DFT results

* Ac3Cu2CmO8 in P4mm: r2SCAN meta-GGA formation energy per atom including spin-orbit coupling -2.768 eV per atom, DOS at the Fermi level (SOC included) 0.33 per eV per atom
* CaMg2Pt2 in P4/mbm: r2SCAN meta-GGA bulk elastic modulus 97 GPa
* CsAgZrS3 in P21/m: r2SCAN meta-GGA r²SCAN energy gap without spin-orbit interaction 1.10 eV
* PbP2O6 in P21/c: r2SCAN meta-GGA lead 6s occupation number per atom 1.9, Pb 6s-band center vs. VBM (occupied states) -4.46 eV, lead 6p occupation number per atom 0.8, Pb 6p-band center vs. VBM (occupied states) -3.84 eV, phosphorus 3p occupation number per atom 1.1, P 3p-band center vs. VBM (occupied states) -5.96 eV
* ScPtGaSi in C2/m: r2SCAN meta-GGA ε′(633 nm) 5.2, ε″(633 nm) 25
* C12H20N4O12P4 in P-1: r2SCAN+rVV10 energy separation between the two highest valence bands 0.00 eV
* CdZnSeS in R3m: r2SCAN meta-GGA density of states effective mass for electrons 0.14 m0, effective DOS N_c (T = 300 K) 1.4e+18 cm⁻³, splitting between the lowest and second-lowest conduction bands 1.98 eV, valence-band hole effective mass 0.74 m0, valence-band density-of-states effective mass 1.7 m0, VB effective density of states at 300 K 5.6e+19 cm⁻³
* CaThB8 in Cmmm: r2SCAN meta-GGA average Bader volume of Ca 12.0 Å^3, average Bader volume of Th 19.8 Å^3, average Bader volume of B 9.3 Å^3
* CaRh2Ga in P63/mmc: r2SCAN meta-GGA volume-normalised absorption cross-section of a small spherical particle in water over 400–700 nm 22 μm²/μm³, volume-normalised absorption cross-section of a small spherical particle in water over 700–1350 nm 4.3 μm²/μm³
* C8H10Cl3PTi in P-1: r2SCAN+rVV10 formation enthalpy -0.4 eV per atom
* LaPt2As2 in I4/mmm: r2SCAN meta-GGA arsenic 4s occupation number per atom 1.6, occupied As 4s band centre relative to E_F -11.62 eV, arsenic 4p occupation number per atom 3.4, occupied As 4p band centre relative to E_F -4.41 eV
* CrPd4Au in C2/m: r2SCAN meta-GGA calculated band gap 0.0 eV
* La6AuGa in I4/mmm: r2SCAN meta-GGA DOS at the Fermi level (SOC included) 0.98 per eV per atom
* C6H6AgN3O4 in P21/c: r2SCAN+rVV10 effective mass m_n* for electrons 9° away from [10−1] 2.5 m0, effective mass m_n* for electrons 16° away from [101] 2.8 m0, electron effective mass m_e* along the b direction 3.5 m0
* Cu6AuSi2 in C2/m: r2SCAN meta-GGA imaginary dielectric function ε_2 (interband only) at 0.5 eV 59, imaginary dielectric function ε_2 (interband only) at 0.75 eV 45, imaginary dielectric function ε_2 (interband only) at 1 eV 29, imaginary dielectric function ε_2 (interband only) at 1.25 eV 22, imaginary dielectric function ε_2 (interband only) at 1.5 eV 17, imaginary dielectric function ε_2 (interband only) at 2 eV 16
* K2AgCuCl6 in C2/m: r2SCAN+U+rVV10 resistivity–mean free path product along the worst axis 194 ×10⁻¹⁶ Ω m²